{"compound": "Hf5 N2 Sc2 Zr1", "space_group": "No. 38", "system": "-1.5% equibiaxial strain in (100)", "method": "GGA-PBEsol", "theoretical band gap [eV]": 0.0}